Formula, Space group, Case, Theory, Remark, E_form [eV]
ZrMn6GaSn5, P-6m2, "V_Sn^{×} (site 1 of 4), 39 atoms per supercell, pure elements as reference", BEEF-vdW, doubtful: it includes the strain energy of another functional's geometry, 2.41
TiMoCN, P3, "V_C^{×}, 36 atoms per supercell, pure elements as reference", optPBE-vdW, doubtful: it includes the strain energy of another functional's geometry, -0.41
Zr2AuC, P21/m, "V_Au^{×}, 32 atoms per supercell, pure elements as reference", HSE06, doubtful: it includes the strain energy of another functional's geometry, 2.07
Ti3Rh2NiGaAl2, Amm2, "N_i^{×}, 27 atoms per supercell, pure elements as reference", r2SCAN, -, -0.32
TiSnPt2S8, P3m1, "neutral Pt vacancy (site 2 of 2), 36-atom cell, from the pure elements", MACE-MPA-0 (machine-learned potential), doubtful: it includes the strain energy of another functional's geometry, 3.72
V5B2P, I4/mcm, "neutral P vacancy, 32-atom cell, from the pure elements", MACE-MPA-0 (machine-learned potential), -, 4.74
NbRuGe, P-6m2, "Ru_Nb^{×}, 36 atoms per supercell, pure elements as reference", PET-MAD-S 1.6 (machine-learned potential), -, 1.40
AgCu4Sn, F-43m, "V_Ag^{×}, 24 atoms per supercell, pure elements as reference", r2SCAN, -, 0.73
ordered Ge0.5Si6.5C, Cm, "C_Si^{×} (site 6 of 10), 32 atoms per supercell, pure elements as reference", MACE-MPA-0 (machine-learned potential), -, 1.05
Sn3PtS4Se4, P1, "neutral Se-on-Sn antisite (site 2 of 3), 24-atom cell, from the pure elements", r2SCAN+rVV10, doubtful: it includes the strain energy of another functional's geometry, 2.26
SrCu, Pnma, "V_Cu^{×} (site 2 of 2), Cu-rich environment, 32 atoms per supercell", r2SCAN+SOC, doubtful: it includes the strain energy of another functional's geometry, 0.38
SrCr2As2, I4/mmm, "V_Sr^{×}, 25 atoms per supercell, pure elements as reference", PET-OMat-S (machine-learned potential), not the ground state, 2.33
VMo2TaS8, P-6m2, "Vac_S^{×} (site 1 of 4), 36 atoms per supercell, pure elements as reference", rVV10, -, 3.03
Ca2Rh3AlSi4, P-4m2, "V_Ca^{×}, 30 atoms per supercell, pure elements as reference", PBEsol, -, 3.60
Hf3Si, I4/mmm, "V_Hf^{×} (site 2 of 2), Hf-rich environment, 36 atoms per supercell", revTPSS, doubtful: it includes the strain energy of another functional's geometry, 1.47
CuAlSe2, P42/m, "Al_Se^{×}, 32 atoms per supercell, pure elements as reference", LDA, doubtful: it includes the strain energy of another functional's geometry, 3.00